Computed values

cristobalite-like germanium(IV) selenide (No. 122), substitutional Bi impurity at the Se site (Bi_{Se}); G0W0@r²SCAN + r²SCAN+rVV10 relaxation energies (remark: spin-orbit coupling matters here, and is left out; not converged with the cell's size; not checked against measurements); trap level E_t − E_v (0/+): 1.19 eV; trap level E_t − E_v (-/0): 1.82 eV
a Ga dangling bond (backed by three As) with Ge in place of the Ga near the interface of Al2O3 on In0.5Ga0.5As(110), 0.8 Å into the In0.5Ga0.5As from interface 2, the lower (110) face of In0.5Ga0.5As against Al2O3; HSE (remark: one site in one model); M_tot (spin) for charge state +2: 0.00 μ_B; length of the shortest bond formed by the Ge atom, with As, charge state +2: 2.389 Å; intrinsic atomic orbital (IAO) partial charge of Ge in charge state +2: 0.37 e
GaN(0001), with OH on three in four of the top Ga atoms and H2O on the rest, reaction O-H* + WF6 → O-WF5* + HF (first ligand exchange), 1.05 nm² cell; HSE06-D3(BJ)//r²SCAN+rVV10 (remark: r2SCAN+rVV10 missed its lab check on barriers; a higher saddle may lie on the way; other bonds change too; the polar slab has an unscreened field); activation energy with respect to the adsorbed reactant: 1.13 eV; relative energy of the transition state (zero = separated reactants): -0.58 eV; reverse barrier from an intermediate: 1.16 eV; overall barrier height, largest energy difference between any state and a later, higher one, counting desorption: 1.13 eV
Ru(0001) (clean), band of the skeletal bend at N bonded to two C and two Ru (mixed with the antisymmetric Ru-N stretch of N bonded to two C and two Ru; one mode per cell) at the reacting site after the step Hf(NMe2)4 → Hf(NMe2)3* + NMe2*, 1.0 nm² supercell; rev-vdW-DF2 (remark: not checked against measurements; the product may have lower forms); IR intensity per cell with the field normal to the surface: 0.0 km/mol
S at the site of a nitrogen dangling bond with three Ga neighbours, near the interface of SiO2 grown on the polar faces of GaN, 1.1 Å deep in GaN, interface 2, N-face (000-1) GaN/SiO2; TASK (remark: one site in one model; shallow levels aren't counted; the defect moves or rebonds away from this site); stable defect charge at E_F − E_V = 0, with E_V that of GaN: 2 e; favored charge state under n-type-limit conditions, E_F = E_C of GaN: 0.00 e
diamond cubic elemental silicon (No. 227), substitutional Se dopant adjacent to a substitutional N dopant (Se_{Si}–N_{Si}), charge 0, spin 1/2, about C3v symmetry, nucleus: Si with 4 Si at 2.35 to 2.37 Å, 3.75 Å from the atom with the most spin, mean of 6 alike; DD-PBE0 on HSE06 geometries (remark: the cell is far too small for this state; sensitive to the k-mesh; the isotropic part lacks core polarization); ²⁹Si isotropic hf coupling (A_xx + A_yy + A_zz)/3: -13.1 MHz; ²⁹Si anisotropic hyperfine parameter b (with A∥ = a + 2b): -0.56 MHz
SiH3SiH2SiH2* on Si-terminated Mo3Si(110) precovered by N(CH3)2* at 3.7 nm⁻², 1.35 nm² surface supercell; optB88-vdW//rev-vdW-DF2 (remark: the same calculation in rev-vdW-DF2 missed its lab check on clean surfaces; the layer rearranges into a higher form than its reference, and a lower one may exist; an adsorbate has partly split; the search may have missed a lower arrangement of the layer); ΔE_ads relative to the clean surface (positive = weaker adsorption): 0.26 eV
zinc-blende indium monoantimonide (No. 216), Ar interstitial defect (Ar_{i}), optimal growth conditions for doping, Ar at 0 eV on a chemical-potential scale where the pure element is 0; r²SCAN+rVV10 with HSE06 band edges (remark: an unsure finite-size correction; a lower state may be missing; not checked against measurements); formation energy (charge 0, Fermi level at VBM): 2.06 eV; energy of defect formation with the Fermi level at the gap centre: 2.06 eV
monoclinic hafnium(IV) oxide (No. 14), substitutional Sn impurity at the Hf site adjacent to a substitutional Sn impurity at the Hf site (Sn_{Hf}–Sn_{Hf}), charge -2, atom: O with 2 Sn at 1.98 to 2.17 Å and 1 Hf at 2.06 Å, 2.0 Å from the defect; r²SCAN ΔSCF (remark: such values missed their lab check); oxygen 1s core-electron binding energy minus its value at the same site in the defect-free lattice: -0.59 eV; O 1s BE shift referenced to the mean over O sites in the pristine host: -0.83 eV; initial-state component of the oxygen 1s XPS chemical shift, referenced to the same crystallographic site in the defect-free host: -0.38 eV; core-hole screening component of the oxygen 1s XPS chemical shift vs. the same crystallographic site in the defect-free crystal: -0.21 eV
exchange reaction NiHCl(g) + BH3(g) → NiH2(g) + BH2Cl(g); collision-limit rate theory on CCSD(T)//ωB97X-D3(BJ) (remark: not checked against measurements; no saddle was found, and the real rate may be far lower; a large T1 diagnostic; a ground state's spin is unsure; the pair may be trapped as a complex); common logarithm of an upper bound on the second-order rate coefficient in cm³ molecule⁻¹ s⁻¹ at 100 °C in the infinite-pressure limit: -17.3; common logarithm of an upper bound on the second-order rate coefficient in cm³ molecule⁻¹ s⁻¹ at 200 °C in the infinite-pressure limit: -15.6; common logarithm of an upper bound on the second-order rate coefficient in cm³ molecule⁻¹ s⁻¹ at 300 °C in the infinite-pressure limit: -14.4; common logarithm of an upper bound on the second-order rate coefficient in cm³ molecule⁻¹ s⁻¹ at 400 °C in the infinite-pressure limit: -13.6
oxygen vacancy (V_O) in amorphous indium gallium tin oxide with In:Ga:Sn = 4:1:1, averaged over 3 sites with 2 In and 1 Ga around the O site; HSE (remark: a learned potential made the glass; not checked against measurements; the RPA puts such levels lower in energy; leaves out sites that trap nothing; some of its traps are shallow in r2SCAN, and may ionise in a larger cell); trap depth E_c − E_t (0/2+): -0.37 eV; (+2/0) charge transition level below the conduction band minimum, after any downhill hop in each charge state: -0.65 eV; +2/0 transition level below the conduction band, with both charges kept at one site: -0.07 eV
step AlI3* → AlI2* + I* on EtCp-precovered NiAl(110) (Al/Ni termination, 3.0 EtCp nm⁻²), 1.64 nm² surface supercell; harmonic transition-state theory on rev-vdW-DF2 (remark: this method missed its lab check on clean surfaces' barriers; an adsorbed state may be short-lived; it may split as it lands; the saddle has no imaginary mode on a rigid slab; may be too fast, as any rise to the separated fragments isn't counted); 200 °C forward rate constant, log10(k/s⁻¹): -0.3; 300 °C forward rate constant, log10(k/s⁻¹): 1.9; 400 °C forward rate constant, log10(k/s⁻¹): 3.5
SiO2 (amorphous, 4.1 surface F per nm²), surface Si atom (bonded to F and 3 O, and to N of the adsorbate; 1.4 Å below the adsorbate-free surface's top heavy atom) beside intact adsorbed 1,2,4-triazole, 0.69 nm⁻² coverage; PBEsol ΔSCF on r²SCAN+rVV10 geometries (remark: its lab check passed, but had no case like this; one small patch, and a learned potential made the glass; the surface is metastable, as it has a lower form); BE(Si 2p3/2) relative to E_vac of the surface prior to adsorption (single-line experimental calibration): 109.25 eV; E_B(Si 2p3/2) − E_B(substrate Si 2p3/2): 0.00 eV
amorphous Ga-Zn oxide (Ga:Zn = 5:1), Ga atom (bonded to 4 O at 1.80 to 1.89 Å), defect-free, quenched sample 6; r²SCAN with semicore states (remark: such values missed their lab check; a learned potential made the glass; the sign means little, as η is near 1); C_Q (e²qQ/h) of ⁷¹Ga: -16.7 MHz
a-InGaZnO (In:Ga:Zn = 2:1:3), Zn atom (bonded to 4 O; 2.02 Å from the defect) at an O vacancy (charge +2; the missing O was bonded to 1 Ga and 2 Zn; nearest metals Zn at 2.0 Å, Ga at 2.4 Å, Zn at 2.7 Å, Zn at 2.8 Å and Ga at 3.3 Å); LAK on r²SCAN geometries (remark: such values missed their lab check; a learned potential made the glass; includes a lasting rearrangement of the glass); ⁶⁷Zn C_Q: 27.0 MHz
wurtzite AlN (P63mc), Zr on Al's site, charge 0, spin 1/2, about Cs symmetry, nucleus: Al with 4 N at 1.87 to 1.91 Å, 3.3 Å from the atom with the most spin; DD-PBE0 on HSE06 geometries (remark: the isotropic part lacks core polarization); a_iso(²⁷Al): 18.8 MHz; b(²⁷Al) = (A_∥ − A_iso)/2: 1.55 MHz
C (Fd-3m), interstitial Ag; HSE (remark: a lower state may be missing; not converged with the cell's size; less sure for a partly filled d or f shell; the host's gap may be too narrow; this method missed its lab check); trap level E_t − E_v (-/0): 2.85 eV; trap depth E_c − E_t (-/0): 2.45 eV
bixbyite diindium trioxide (No. 206), substitutional B impurity at the In site (B_{In}), C2-symmetric In site, q = +3, 1 unpaired electron(s), off-centre B, no free-carrier scattering; PBEsol (partly with r²SCAN force constants) + T-matrix and Boltzmann transport (remark: the same calculation in r2SCAN missed its lab check on dopants that give free carriers; the defect's scattering is probably a little low; leaves out scattering by the defect's spin or reorientation; rough, as an atom is too loosely held to be harmonic); κ_lat(300 K) at a defect concentration of 1×10¹⁷ cm⁻³: 12.8 W m-1 K-1; κ_lat(300 K) at a defect concentration of 1×10¹⁸ cm⁻³: 12.7 W m-1 K-1; phonon contribution to the thermal conductivity at 300 K with 1 × 10¹⁹ defects per cm³: 11.9 W m-1 K-1; κ_L at 300 K with 1 × 10²⁰ defects/cm³: 8.59 W m-1 K-1
single Y atom adsorbed on the pristine β-Si3N4(0001) surface; rev-vdW-DF2 (remark: the same calculation in r2SCAN+rVV10 missed its lab check on metal adatoms; the adatom is metastable, as it's lower once it enters or rearranges the surface; the surface is metastable, as it has a lower form); adsorption energy relative to the free atom (negative = bound): -7.026 eV
amorphous Ga-Zn oxide (Ga:Zn = 2:1), Zn atom (neighbours O at 2.03, 2.03, 2.05, 2.06 and 2.11 Å; nearest metal Ga at 2.77 Å; 2.63 Å from the defect) at interstitial H (charge +1; as a hydroxyl; nearest metals Ga at 2.4 Å, Zn at 2.5 Å, Zn at 2.6 Å, Ga at 2.7 Å and Ga at 3.0 Å); r²SCAN ΔSCF (remark: not checked against measurements; a learned potential made the glass; includes a lasting rearrangement of the glass; without the cell's charged background, about 0.2 eV higher per unit of positive charge); zinc 2p core-level binding energy minus its mean value in the film without defects: -0.29 eV
burnt lime (No. 225), tensile axis ∥ [111], all other σ_ij = 0; r²SCAN (remark: past the first instability in r2SCAN); minimum acoustic wave modulus ρv_min² (20% strain in tension): -4.8 GPa; minimum acoustic wave modulus ρv_min² (22.5% strain in tension): -14.1 GPa; minimum acoustic wave modulus ρv_min² (35% strain in tension): -47.2 GPa
a-GaZnO (Ga:Zn = 1:5), Zn atom (bonded to 4 O; to 5 O without the defect; 3.17 Å from the defect) at an O vacancy holding two H (charge +2; as one H on metal and a hydroxyl; the missing O was bonded to 1 Ga and 3 Zn; nearest metals Ga at 1.7 Å, Zn at 2.1 Å, Zn at 2.1 Å, Zn at 2.3 Å and Zn at 3.4 Å); r²SCAN (remark: not checked against measurements; a learned potential made the glass; without the cell's charged background, about 0.2 eV higher per unit of positive charge; with the core hole its sign may differ); Zn 1s binding energy shift in the initial-state approximation, relative to the Zn mean in the pristine film: -0.10 eV; initial-state zinc 1s core-electron binding energy minus that of the same atom without the defect: -0.04 eV
Al8SbAs7 (F-43m), interstitial Cr, an ordered alloy; DD-RSH-CAM (remark: a lower state may be missing; a charge may not be stable; a further charge may be stable; this method missed its lab check); q_max (stable charge states): 2 e
amorphous In-Ga oxide (In:Ga = 1:1), In atom (bonded to 6 O; 3.91 Å from the defect) at an O vacancy (charge 0; the missing O was bonded to 3 In and 1 Ga; nearest metals In at 1.7 Å, Ga at 1.8 Å, In at 2.2 Å, In at 2.6 Å and Ga at 3.0 Å); LAK on r²SCAN geometries (remark: such values missed their lab check, which had only other elements; a learned potential made the glass); ¹¹⁵In quadrupolar coupling constant C_Q: 248 MHz
α-Al2O3(0001) (hydroxylated, bridging OH: 15.3 nm⁻²), gain peak (mostly the O-H stretch of OH bonded to Hf) in the infrared difference spectrum (after less before, reacting groups only, field normal to the surface, 20 cm-1 line width) of the step O-H* + O-Hf(OH)3* → (O)2Hf(OH)2* + H2O (earlier: HfCl4 binds at O-H and loses Cl as HCl, then H2O replaces the grafted group's Cl with OH, releasing HCl (three times)), 1.4 nm² supercell; r²SCAN+rVV10 (remark: such values missed their lab check in r2SCAN+rVV10; the product may have lower forms); harmonic frequency: 3853 1/cm
Mo(110) (clean), band of the Si-Cl stretch of Cl bonded to Si (mixed with the Mo-Si stretch of Si bonded to three Cl and Mo; one mode per cell) at the reacting site after the step SiCl4 → SiCl3* + Cl*, 1.1 nm² supercell; GGA-PBEsol (remark: not checked against measurements; the product may have lower forms); IR intensity per cell with the field normal to the surface: 81 km/mol
bare MgO (100) substrate, F atom (bonded to Cl, and to Mg of the surface; one of 2 alike) of intact adsorbed ClF3, 0.71 nm⁻² coverage; r²SCAN on r²SCAN+rVV10 geometries (remark: at best metastable, as a reacted form is lower; less sure, as electrons probably drifted into a level that the hole pulls down); F Bader charge (core-hole state, incl. hole charge): 0.02 e; ΔN_Bader of the adsorbate (core-hole state minus ground state, overestimates charge transfer): 0.39
Ge(111) terminated with one H per outermost Ge atom, etch step (*Ge)SiH2(OH) + H(g) → *Ge• + SiH3(OH)(g) (H• breaking the last Si-Ge back bond, from the Si side), surface unit cell of 1.25 nm²; HSE06-D3(BJ)//r²SCAN+rVV10 with a CCSD(T) cluster correction (remark: not checked against measurements); E_ads before reaction (negative = bound): 0.03 eV; reaction energy ΔE = E(separated products) − E(separated reactants): -1.07 eV; ΔE from separated reactants to adsorbed products, prior to desorption: -1.34 eV; E_des of the gaseous product: 0.28 eV
reaction Ir(cod)(Cp)* → Ir(cod)* + (Cp)* on Ir(111) precovered with 7.4 O per nm², 1.61 nm² cell, cod: 1,5-cyclooctadiene; harmonic transition-state theory on r²SCAN+rVV10//rev-vdW-DF2 (remark: the same calculation in rev-vdW-DF2 missed its lab check on clean surfaces' barriers; any barrier to entering the layer is left out; DFT didn't follow the whole path; may be too fast, as any rise to the separated fragments isn't counted); log10(reaction probability per collision from the gas) at 300 °C, site blocking by the layer ignored: -5.4
interstitial H defect near the a-Al2O3/β-Ga2O3 interface with (-201) orientation, 4.3 Å into the β-Ga2O3 from interface 1, bonded to 1 O at charge +1, bonded to 2 Ga at charge -1, Fermi level at the VBM of β-Ga2O3, against H2 molecules; HSE (remark: one site in one model; not checked against measurements); ΔH_f (q = +1): -3.02 eV; ΔH_f (q = -1): 5.70 eV
cubic yttrium sesquioxide, substitutional Ti impurity at the Y site (Ti_{Y}), Y site type: 6 × O at mean 2.28 Å, spin polarization 1 μB at q = +2 and 0 μB at q = +1, metastable minimum used for q = +1; HISS (remark: such values missed their lab check); effective phonon energy ħΩ in charge state +2, along the +2/+1 configuration coordinate: 31 meV; reorganisation energy λ for q = +1, starting at the q = +2 equilibrium geometry: 1.55 eV; electron–phonon coupling strength (Huang–Rhys factor) in charge state +1, from the geometry of charge state +2: 44; effective phonon energy ħΩ in charge state +1, along the +2/+1 configuration coordinate: 31 meV; emission FWHM at 0 K for electron capture in charge state +2: 0.52 eV
V_O near the SiO2/4H-SiC(1-100) interface, site in the amorphous SiO2 film, 0.4 Å off interface 1, CN = 2 (Si); HISS (remark: one site in one model; one charge is only metastable; its rebonding leaves an atom further out short of a bond; involves a charge that breaks a bond of the interface's own; the same calculation in HSE06 missed its lab check); (-1/-2) charge transition level above the VBM of 4H-SiC: 3.76 eV